Computed values

When an O atom (bonded to 1 In, 1 Ga and 1 Zn; 3.77 Å from the defect) at interstitial H (charge -1; as a hydroxyl; nearest metals Ga at 2.3 Å, Zn at 2.5 Å, Ga at 2.7 Å, Ga at 2.8 Å and Zn at 3.0 Å) in low-density a-InGaZnO4 (ρ = 4.75 g/cm³) is calculated with r2SCAN (remark: not checked against measurements; a learned potential made the glass; it may ionize in a larger cell; metals trap two of the electrons, and in HSE06 such forms are almost never as stable as charge +1; includes a lasting rearrangement of the glass; without the cell's charged background, about 0.2 eV higher per unit of positive charge; with the core hole its sign may differ), the initial-state O 1s binding-energy shift (relative to its element's mean in the defect-free film) is -0.06 eV and the initial-state O 1s binding-energy shift (relative to the same atom without the defect) is 0.18 eV.